We ran PBEsol on TaZr$_3$C$_2$N$_2$ (space group P-6m2, No. 187) and found that its incompressibility is 271 GPa. We ran PET-OMat-S (machine-learned potential) on HfZr2MoN4 (space group P3m1) and found that its incompressibility is 248 GPa. When Li$_2$RhO$_2$F (space group P-3m1, No. 164) is calculated with PBEsol, the incompressibility is 104 GPa. We ran MACE-MPA-0 (machine-learned potential) on La$_4$CuAu$_2$Ge (space group Pmm2, No. 25) and found that its incompressibility is 50 GPa. We ran PET-MAD-S 1.6 (machine-learned potential) on VNbN$_2$ (space group Pmm2, No. 25) and found that its incompressibility is 273 GPa. When fluorite-type PtAl$_2$ is calculated with PET-OMAD-S (machine-learned potential), the incompressibility is 133 GPa. When MgYNS (space group P4/mmm, No. 123) is calculated with PBEsol, the incompressibility is 113 GPa. When LiZn$_2$AlO$_4$ (space group I-42m, No. 121) is calculated with rigid-ion Morse (force field), the incompressibility is 141 GPa. We ran PBEsol on ordered Rb$_{0.5}$Na$_{2.5}$P (space group P3m1, No. 156) and found that its incompressibility is 18 GPa. When WIrTiAl (space group F-43m, No. 216) is calculated with HISS, the incompressibility is 235 GPa. When CaSnO$_2$S (space group P4mm, No. 99) is calculated with MACE-MPA-0 (machine-learned potential), the incompressibility is 77 GPa. We ran rVV10 on Sc$_2$CF$_2$ (space group P-3m1, No. 164) and found that its incompressibility is 81 GPa. We ran PBEsol on Cu$_5$SnSi (space group P4/mmm, No. 123) and found that its incompressibility is 134 GPa. We ran SevenNet-l3i5+D3(BJ) (machine-learned potential) on ordered Sr$_{0.8}$Ba$_{0.2}$S (space group I4/mmm, No. 139) and found that its incompressibility is 49 GPa. When SrH4O2BrCl (space group Cm) is calculated with LDA, the incompressibility is 21 GPa. We ran PBEsol on ordered Ga$_{0.75}$In$_{0.25}$As$_{0.25}$Sb$_{0.5}$P$_{0.25}$ (space group Pm, No. 6) and found that its incompressibility is 58 GPa. We ran PET-OMAD-S (machine-learned potential) on AlNbPt$_2$ (space group P4/mmm, No. 123) and found that its incompressibility is 215 GPa. We ran PBEsol on Sc$_2$N (space group P6$_3$mc, No. 186) and found that its incompressibility is 105 GPa. We ran PBEsol on Ag$_2$Cu$_5$Al (space group I4/mmm, No. 139) and found that its incompressibility is 145 GPa. When ordered Al$_{0.5}$In$_{0.5}$Sc (space group Cmcm, No. 63) is calculated with PET-OMAD-S (machine-learned potential) (remark: doubtful: it relaxed to a cell whose proportions differ from the given one's by over 8%), the incompressibility is 73 GPa. We ran rVV10 on Na$_2$ScO$_6$Br (space group R-3, No. 148) and found that its incompressibility is 115 GPa. When ordered SnS$_{0.2}$Se$_{0.8}$ (space group I4/mmm, No. 139) is calculated with PBEsol, the incompressibility is 57 GPa. We ran r2SCAN on AlB3P2Sb2 (space group Cmm2) and found that its incompressibility is 105 GPa. We ran SevenNet-l3i5 (machine-learned potential) on Rh$_2$CuZn$_3$ (space group Cmmm, No. 65) and found that its incompressibility is 150 GPa. We ran MACE-MPA-0 (machine-learned potential) on AuCuGa$_2$O$_4$ (space group P-6m2, No. 187) and found that its incompressibility is 127 GPa. We ran PBEsol on Cd3ZnS2Te2 (space group R3m) and found that its incompressibility is 52 GPa. When Ag$_2$CdGeSe$_4$ (space group I-4, No. 82) is calculated with PBEsol, the incompressibility is 56 GPa. We ran PBEsol on CaLaZn$_3$In (space group P3m1, No. 156) and found that its incompressibility is 49 GPa. When RhNiCu (space group P4mm) is calculated with PBEsol, the incompressibility is 219 GPa. We ran PET-OMat-S (machine-learned potential) on kesterite Cu$_2$MnGeS$_4$ and found that its incompressibility is 72 GPa. When Ca$_4$AsPF$_2$ (space group Pmm2, No. 25) is calculated with SevenNet-l3i5 (machine-learned potential), the incompressibility is 50 GPa. When PdMn$_8$ (space group I4/mmm, No. 139) is calculated with PBEsol, the incompressibility is 284 GPa.